Calculated properties

rutile tin dioxide in P4₂/mnm, #136, Cr_Sn center, charge -1, spin 3/2, about D2h symmetry, nucleus: Cr with 6 O at 2.02 to 2.03 Å, part of the defect and with the most spin by PBEsol on HSE06 geometries (remark: not checked against measurements; not a gapped ground state in this method) → ⁵³Cr quadrupolar coupling constant CQ -8.23 MHz
wurtzite aluminum nitride, Cr_Al center, charge -2, spin 5/2, about C3v symmetry, nucleus: Cr with 4 N at 2.13 to 2.15 Å, part of the defect and with the most spin by PBEsol on HSE06 geometries (remark: not checked against measurements) → ⁵³Cr quadrupolar coupling constant CQ 0.86 MHz